Y9Zn2Ga (Cmmm); HSE06 hybrid DFT; bulk modulus 49 GPa
Li2BaSrSb2 (P-3m1); DFT (PBEsol); electron effective mass m* 0.35 m_0
PbSn3S4 (Pm), bromine on the sulfur site (BrS) (site 3 of 4), 1 in 16; r2SCAN+rVV10; substitution energy 0.46 eV
BaYF5 (C2/c), selenium on the fluorine site (SeF) (2-fold site), 1 in 20; HSE06 hybrid DFT; cell parameter a 4.925 Å; b-axis length 15.87 Å; unit-cell parameter c 5.930 Å; average distance from the dopant site to its 2 nearest neighbors 2.908 Å; relative change in mean atomic volume 8.931 %